First-principles data

Au (Fm-3m), W on Au's site by r2SCAN -> local moment on the solute 1.7 μB, change in the total moment from the defect 2.6 μB
Ag (Fm-3m), Ti on Ag's site next to a vacancy of Ag, in the lowest form on its migration path by RPBE -> local moment on the solute 1.3 μB, change in the total moment from the defect 2.1 μB
fcc nickel, substitutional vanadium impurity by RPBE -> local moment on the solute -0.6 μB, change in the total moment from the defect -4.1 μB
copper (Fm-3m, cubic), substitutional Cr impurity by RPBE -> local moment on the solute 3.3 μB, change in the total moment from the defect 4.0 μB
alpha-cobalt, interstitial F, in the lowest-lying minimum on its diffusion path by PBEsol -> local moment on the solute 0.1 μB, change in the total moment from the defect 0.3 μB
bcc Fe (Im-3m), Al on Fe's site by RPBE -> local moment on the solute -0.1 μB, change in the total moment from the defect -1.6 μB
fcc rhodium metal, Mn-vacancy complex, in the lowest-lying minimum on its diffusion path by PBEsol -> local moment on the solute 2.8 μB, change in the total moment from the defect 2.1 μB
B31 nickel monosilicide, Ni-site Cr paired with a vacant Ni site, in the lowest-lying minimum on its diffusion path by PBEsol (remark: not checked against measurements) -> local moment on the solute 0.0 μB, change in the total moment from the defect 0.0 μB
bcc molybdenum, substitutional Fe impurity by r2SCAN -> local moment on the solute 2.9 μB, change in the total moment from the defect 3.1 μB